DFT results

Formula  Symmetry  System  Functional  Remark  Result
rubidium manganese bromide (Rb₂MnBr₄)  I4/mmm  -  PBEsol+DMFT  not the ground state  largest lasting moment of a d shell in the paramagnet 4.840 μB; largest instantaneous moment of a d shell 4.856 μB
FePtAuCu intermetallic  I4̄m2  -  r2SCAN+rVV10  -  density of states within about 0.4 eV of the Fermi level 0.585 states/eV per atom; spin polarisation near the Fermi level -62.83 %; largest spin moment on one atom 3.393 μB
Mg₃Cd₃Se₂Te₄  Cm  -  HSE06  -  density 4.676 g/cm³; mean distance to the nearest neighbour 2.711 Å; lattice constant a 19.41 Å; lattice constant b 4.509 Å; lattice constant c 9.000 Å; β of the conventional cell 103.4 °
Cu₄SnGeS₂Te₄  Pmm2  superlattice with 1/1 periodicity  PBEsol  -  density of states within about 0.4 eV of the Fermi level 0.289 states/eV per atom
platinum gallium silicide (PtGaSi)  P4/nmm  -  PBEsol  -  volume 16.6 Å³/atom
Ti₂Co₂Ni₂GaAl  P4̄m2  -  r2SCAN  -  density of states within about 0.4 eV of the Fermi level 0.851 states/eV per atom
yttrium lutetium tantalum nitride (YLuTa₂N₄)  P6̄m2  superlattice with 2/2 periodicity  MACE-MPA-0 (machine-learned potential)  -  volume 11.7 Å³/atom
Zr₂Co intermetallic  I4/mmm  -  LDA  -  density of states within about 0.4 eV of the Fermi level 1.310 states/eV per atom; spin polarisation near the Fermi level -4.18 %; largest spin moment on one atom 0.265 μB
hafnium ruthenium germanide (HfRuGe)  Pnma  -  HISS  -  volume 16.3 Å³/atom
iron scandium aluminum nitride (Fe₆ScAlN)  P4mm  superlattice with 1/1 periodicity  PBEsol  -  density of states within about 0.4 eV of the Fermi level 0.890 states/eV per atom; spin polarisation near the Fermi level -38.43 %; largest spin moment on one atom 2.231 μB
HfZrFeNi intermetallic  Amm2  -  HISS  -  density of states within about 0.4 eV of the Fermi level 0.535 states/eV per atom
Al2SnBi2  I4/mmm  -  PBEsol  -  density 7.646 g/cm³; mean distance to the nearest neighbour 2.996 Å; lattice constant a 3.921 Å; lattice constant c 16.69 Å; mean distance from Al to its 4 nearest neighbours 2.773 Å
ZrTe  P-6m2  -  PBEsol  -  reflectance at 589 nm 43.97 %; refractive index at 589 nm 3.748; extinction coefficient at 589 nm 2.053; refractive index at 193 nm 1.844; extinction coefficient at 193 nm 2.674
niobium iridium platinum silicide (Nb₂IrPtSi₂)  P2₁/c  superlattice with 2/2 periodicity  r2SCAN  -  mean distance from Pt to its 4 nearest neighbours 2.443 Å; mean distance from Ir to its 4 nearest neighbours 2.421 Å
Mg₂Cd₂SSe₃  Cm  -  HLE16  -  electron effective mass 0.25 m_e
Sc₈FeRuCo₂ intermetallic  P422  superlattice with 1/1 periodicity  PBEsol  -  formation energy -0.26 eV/atom